Simulation summary

LiAuGa2O4 (space group P-3m1) was studied in r²SCAN, where its enthalpy of formation equals -1.75 eV per atom. La3Co4Si2B2Br (space group P4/mmm) was studied in r²SCAN, where its enthalpy of formation equals -0.70 eV per atom.